First-principles data

Calculations on LaYAgZn in P4mm with PBEsol yield an electronic DOS in a window of about ±0.4 eV centered on the Fermi energy of 0.927 states/eV per atom. With r2SCAN+D3(BJ)-ATM, we obtain for a two-dimensional (2D) nanosheet of ZrSnS₃Se in Pmn2₁ (3 layers) (remark: doubtful) an electron affinity of 6.2 eV. Calculations on a neutral carbon monovacancy (VC) in Al₄CN₂O in I4̄2m (40-atom cell, from the pure elements) with mBEEF (remark: doubtful: it includes the strain energy of another functional's geometry) yield a formation energy E_f of 4.4 eV. Calculations on Nb₄AlC₂P(112̄0) in P6̄m2 (7.9 Å film) with BEEF-vdW yield an electronic DOS in a window of about ±0.2 eV centered on the Fermi energy of 0.708 states/eV per atom.